At the hybrid DFT (HSE06) level, Ga-site Cu in ZB gallium arsenide (spin magnetic moments of 1 and 0 μB in charge states -1 and -2, respectively) (remark: such values missed their lab check) shows a full width at half maximum of the emission band at 0 K for electron capture at charge -1 of 0.10 eV and a free-to-bound emission linewidth at 0 K (hole capture in charge state -2) of 0.09 eV. According to ωB97X-D3(BJ), gaseous Cr(CO)5(NCMe)⁺ (doublet, cation of: (acetonitrile)pentacarbonylchromium) has a max Hirshfeld ρ_spin on one CO ligand of 0.05 and a Hirshfeld fragment spin population of NCMe of 0.03. According to optB86b-vdW, the SnSSe-on-PtSe2 bilayer with the SnSSe layer ordered S-Sn-Se upward, in the intermediate stacking midway between AbC AbC and AbC BcA (stacking order: bottom → top, anions: uppercase, in-plane lattices: strained to match) (remark: not checked against measurements; sensitive to the choice of valence shells) has an interlayer sliding energy measured from the AbC AbC registry of 33.09 meV per unit cell and a perpendicular distance between facing atomic planes of neighbouring layers of 2.978 angstrom. At the HSE06 ΔSCF on r2SCAN+rVV10 geometries level, a C atom (in C5H14OSbSeSi; bonded to 2 H, O and C) of the adsorbed product of the step O-Sb(OEt)2* + Se(SiMe3)2 → O-Sb(OEt)(Se(SiMe3))* + SiMe3(OEt) (earlier: Sb(OEt)3 binds at O-H and loses OEt as EtOH) on α-cristobalite SiO2(101) with 4.9 Q³ silanols/nm² (surface coverage 0.61 nm⁻²) (remark: not checked against measurements; the product may have lower forms; less sure, as electrons probably drifted into a level that the hole pulls down) shows a core-level C 1s binding-energy shift (relative to C bonded to 2 H, O and C in gaseous Sb(OEt)3) of 0.13 eV. According to HISS, an In dangling bond (backed by two P and one O) near the interface of HfO2 on In-terminated InP(001) (1.0 Å into the InP from interface 2, the lower cation-terminated (001) face of InP against HfO2, Fermi level at the VBM of InP, against H2 molecules) (remark: one site in one model; the carrier is trapped on other atoms nearby; a charge may be bound only by the small cell; not checked against measurements) has a defect formation energy with the hydrogen-passivated site as the starting structure, charge 0 of 0.28 eV. According to PBE0-D3(BJ)//ωB97X-D3(BJ), the product adduct in the gas-phase ligand-exchange reaction of ScBr3 with In(CH3)3 to give Sc(CH3)Br2 and In(CH3)2Br (singlet spin state) (remark: not checked against measurements) has an enthalpy change from the free reactants at 298 K of -133.8 kJ/mol. According to PBE0-D3(BJ)//ωB97X-D3(BJ), gaseous S(NMe2)2 (name: bis(dimethylamido)sulfur) (remark: not checked against measurements; the ion is at best metastable) has an adiabatic electron affinity (anion is a weakly bound complex of fragments) of -0.42 eV and a VDE of the anion (dissociated into weakly bound fragments) of 1.99 eV. According to ωB97X-D3(BJ), the gas-phase reaction Hf(N(CH3)2)4 + C6H5OH → Hf(OC6H5)(N(CH3)2)3 + HN(CH3)2 (second reactant: a molecular model of a phenolic hydroxyl; surface modeled: an oxidised carbon mask, or a resist) has a Δ_rS(298 K, 1 bar) of -5.6 J/(mol K) and a reaction zero-point energy change ΔE_ZPE of 3.7 kJ/mol. According to PBEsol + Kubo-Greenwood, randomly placed F atoms on Si sites in TiSi2 in Fddd (11.9 per 100 lattice sites, or 18% of the Si sites, atoms at rest, averaged over directions) (remark: the lattice partly rebuilt itself on relaxing) has a residual (zero-temperature) resistivity of 182 uOhm cm and a ρ_res/c (c = defect concentration) of 15 μΩ cm per % of sites. According to DFT (r2SCAN), an unsupported 3.11-nm-thick nanosheet with (110) faces, made of copper dialuminide in I4/mcm, No. 140 (29-layer slab, Al-terminated on both sides, outermost Al–Al interlayer spacing 1.35 Å before relaxation, ordered O adlayer on the top surface at 4.9 atoms/nm², transport along [001] at 300 K) (remark: not checked against measurements) has a ballistic conductance per unit width at E − E_F = -0.2 eV of 26.2 G₀/nm, a ballistic conductance per unit width at E − E_F = -0.1 eV of 27.2 G₀/nm, a ballistic conductance per unit width at E − E_F = +0.1 eV of 25.7 G₀/nm and a ballistic conductance per unit width at E − E_F = +0.2 eV of 27.0 G₀/nm. At the harmonic transition-state theory on rev-vdW-DF2 level, HCOOH* → CHOH* + O* on Rh(111) with 1.3 hfac ligands per nm² preadsorbed (1.57 nm² cell, hfac: hexafluoroacetylacetonate) (remark: this method missed its lab check on clean surfaces' barriers; the barrier may be too high, as the path starts above the reactants' lowest state; any barrier to entering the layer is left out) shows a log10 of the reactive sticking probability at 300 °C, assuming no blocking by the layer of -6.1. According to RPBE//r2SCAN+rVV10, the reaction O(surface) + 2 HCl(g) → 2 Cl(surface) + H2O(g) on SrO-terminated tetragonal SrTiO3(001), initially bare, with 7.4 O per nm² each replaced by 2 Cl (1.21 nm² supercell) (remark: not checked against measurements; a rebuilt layer, which a real surface needn't reach) has a mean ΔE_rxn from zero up to this coverage of -1.81 eV and an avg. reaction energy, initial coverage 5.0 nm⁻², final coverage as stated of -1.07 eV. According to r2SCAN+rVV10, the band of the antisymmetric deformation of CH3 bonded to N (the lower in wavenumber of 2 such; 2 modes per cell) at the reacting site before the step NMe2* + H* → HNMe2 (earlier: HNMe2 dissociates at a bond to H) on Mo(110) (clean) (1.1 nm² surface cell) (remark: such values missed their lab check in r2SCAN+rVV10) has a position of the band's lowest-lying mode in the harmonic approximation of 1375 cm⁻¹ and a position of the band's highest-lying mode in the harmonic approximation of 1392 cm⁻¹. At the r2SCAN+rVV10 level, NH2 adsorbed on hydroxylated α-Al2O3(1-102), with 4.1 terminal OH and 4.1 bridging OH per nm² (coverage 0.82 per nm², intact) (remark: not checked against measurements) shows an adsorption energy E_ads (negative = exothermic) of -1.78 eV. At the hybrid DFT (HSE06) level, a defect pair of B-site Mg and a N vacancy in hexagonal boron nitride (at the measured lattice, charge -1, spin 1/2, about Cs symmetry, nucleus: N with 3 B at 1.47 Å and 1 Mg at 2.34 Å, 4.09 Å from the atom with the most spin) shows a ¹⁴N HFC principal value A_ii (lowest in magnitude) of 3.15 MHz, an intermediate-magnitude principal value of the ¹⁴N hyperfine tensor of 3.20 MHz, a ¹⁴N hyperfine A-tensor eigenvalue with the largest absolute value of 4.88 MHz and a core-polarization contribution to the ¹⁴N isotropic hyperfine coupling constant of -0.43 MHz. At the DFT (r2SCAN) level, an O atom (bonded to 3 Ga; 3.33 Å from the defect) at an O vacancy (charge +2; the missing O was bonded to 2 Ga and 1 Zn; nearest metals Ga at 1.9 Å, Ga at 2.1 Å, Zn at 2.5 Å, Ga at 3.4 Å and Ga at 3.5 Å) in amorphous Ga-Zn-O with Ga:Zn = 2:1 (remark: such values missed their lab check; a learned potential made the glass) shows a ¹⁷O quadrupole coupling constant (C_Q) of 4.53 MHz and a η_Q of 0.41. According to DFT (r2SCAN), Mg-site Os in magnesium oxide in Fm-3m, No. 225 (spin magnetic moments of 3 and 2 μB in charge states +3 and +2, respectively) (remark: such values missed their lab check) has a full width at half maximum of the emission band at 0 K for electron capture at charge +3 of 0.67 eV. At the PBEsol on HSE06 geometries level, Si-site Re in 4H-silicon carbide (4H polytype, charge 0, spin 1/2, on the hexagonal site of Si, about Cs symmetry, nucleus: Re with 4 C at 2.00 to 2.01 Å, part of the defect and with the most spin) (remark: a mean over unlike nuclei or directions) shows a N↑ − N↓ in the atom's Voronoi cell of 0.647 electrons. At the RPBE//r2SCAN+rVV10 level, an otherwise bare NiSi(010) slab (Pnma, with b the smallest lattice parameter) carrying 28.3 O adatoms per nm² (1.13 nm² supercell) (remark: a rebuilt layer, which a real surface needn't reach; r2SCAN+rVV10's magnetism here may be an artefact; the starting surface has a lower form) shows a vacuum level relative to the Fermi level of 4.43 eV and a work function change upon surface modification of -0.12 eV. At the r2SCAN-D4//ωB97X-D3(BJ) level, the reactant complex of the gas-phase protolysis Ga(CH3)(OH)2 + H2O → Ga(OH)3 + CH4 (singlet) (remark: not checked against measurements) shows an enthalpy change from the free reactants at 298 K of -53.8 kJ/mol. At the hybrid DFT (HSE06) level, low-density a-InGaZnO4 (5.24 g/cm³) with interstitial H (mean of 4 sites, metal coordination of the hydroxyl O: 1 Ga + 1 Zn) (remark: a learned potential made the glass; not checked against measurements) shows a minimum activation energy for a single proton jump to another O, charge state +1 of 0.43 eV. At the optB86b-vdW on r2SCAN geometries level, Ta_i diffusion in zirconium diboride in P6/mmm, No. 191 (remark: not checked against measurements; may not be converged with the cell's size) shows a highest saddle-point energy along the Ta diffusion path relative to bulk Ta of 14.72 eV. At the r2SCAN+rVV10 level, graphene with an adsorbed W_2 cluster (lowest-energy flat-lying configuration) shows a shortest W-W distance in the cluster of 2.19 angstrom, a d_min(C_surf) of 2.29 angstrom, a q_B(cluster) of 0.72 e, a net spin magnetization of the cluster by Hirshfeld partitioning of 0.0 Bohr magnetons and a cluster–substrate binding energy excluding the relaxation of the detached cluster (positive = bound) of 1.22 eV. According to r2SCAN+rVV10//rev-vdW-DF2, NH3 adsorbed on Ru(10-15) precovered with 0.6 cymene per nm² (1.69 nm² cell, cymene: p-cymene) (remark: the same calculation in rev-vdW-DF2 missed its lab check on clean surfaces; the search may have missed a lower arrangement of the layer) has an E_ads (negative if bound) of -1.33 eV. According to DFT (PBEsol), o-ZrO2 (Pca2₁, polar) (film orientation (101), -3% biaxial strain, lowest unconstrained path located for switching 32 formula units) (remark: not checked against measurements) has an energy barrier to polarisation reversal, ΔE_b of 26.6 meV per formula unit. According to r2SCAN on r2SCAN+rVV10 geometries, the reaction Si-Si + H2 → Si-H + H-Si of one molecule with one Si-Si bond in Si-rich a-SiN:H with 13 at.% H (Si52N56H16 model) (Si–Si scission at a site chosen as representative, 2.37 Å bond, target Si bound to 1 H, 2 N and 1 Si, leaving-group Si to 2 N and 2 Si at 105°, 115° and 124° to the cleaved bond) (remark: barely checked against measurements; the glass is a bond-switching model; other bonds change too; probably about 0.2 eV too low, to judge by coupled cluster on molecules; the highest of 2 saddles; a higher saddle may lie on the way) has a transition state energy E_TS (referenced to the free gas and pristine glass) of 2.37 eV and an activation energy relative to the molecule's lowest-energy state next to the bond of 0.59 eV. According to rev-vdW-DF2, Si2H6* + Cl* → SiH3SiH2* + HCl* at the Si-terminated (110) facet of Mo3Si with 8.9 Cl per nm² already preadsorbed (supercell area of 1.35 nm²) (remark: not checked against measurements; an adsorbed state may be short-lived; the layer rearranges into a higher form than its reference, and a lower one may exist) has a Δ_rE for separately adsorbed species of 0.48 eV. At the HSE06 on r2SCAN geometries level, an In atom (bonded to 5 O; to 6 O without the defect; 2.34 Å from the defect) at an O vacancy holding one H (charge -1; as H on metal; the missing O was bonded to 4 In; nearest metals In at 2.1 Å, In at 2.2 Å, In at 2.3 Å, In at 2.4 Å and Ga at 2.7 Å) in amorphous In-Ga oxide (In:Ga = 2:1) (remark: such values missed their lab check, which had only other elements; a learned potential made the glass; it may ionize in a larger cell; metals trap two of the electrons, and in HSE06 such forms are almost never as stable as charge +1) shows a ¹¹⁵In quadrupole coupling C_Q (eQV_zz/h) of -236 MHz. According to RPBE//rev-vdW-DF2, COOH* → CO* + OH* on D0₂₃ ZrAl3(110) (Al-terminated) has an intrinsic activation energy of the surface step, from the adsorbed reactant of 1.05 eV. According to LC-ωPBE-D3(BJ)/SMD//B3LYP-D4, the aqueous cleavage of the Si-Sb bond of SiF3-SbH2 (a cluster model of antimony-doped silicon) by water (3 additional explicit water molecules, pure water, associative mechanism) (remark: this method missed its lab check) has a free energy of the product complex with respect to the isolated reactants at 25 °C of -56.4 kJ/mol. At the optB88-vdW//rev-vdW-DF2 level, the reaction Si3H8* → SiH3SiHSiH3* + H* on Si-terminated NiSi2(111) precovered with 1.7 PF3 per nm² (supercell area of 1.15 nm²) (remark: not checked against measurements; an adsorbed state may be short-lived) shows a Δ_rE for separately adsorbed species of -0.85 eV. According to rev-vdW-DF2, the band of the bend of OH bonded to two Hf (mixed with the Hf-O stretch of OH bonded to two Hf; the 6th highest in wavenumber of 6 such; one mode per cell) at the reacting site before the step O-H* + O-HfCl3* → (O)2HfCl2* + HCl (earlier: HfCl4 binds at O-H and loses Cl as HCl) on a-HfO2 surface at a coverage of 6.7 OH/nm² (1.2 nm² surface cell) (remark: not checked against measurements; one small patch, and a learned potential made the glass) has an infrared intensity I_⊥ (per cell, field perpendicular to the surface plane) of 20 km/mol.